Simulation summary

We ran HISS on a (010) slab of LiCs₂Sb (Cmcm, No. 63) (13.1 Å thin film) and found that its computed energy gap is 0.46 eV.

When a (001) slab of Zn₂Mo₃N (P4₁32, No. 213) (10.1 Å thin film) is calculated with PBEsol, the computed energy gap is 0.00 eV.

We ran HSE06 on Y₄SiSe₃ (I4/mmm, No. 139) and found that its computed energy gap is 0.00 eV.

When ordered ScTa₀.₅Nb₀.₅O₄ (Immm, No. 71) is calculated with B1WC, the computed energy gap is 3.66 eV.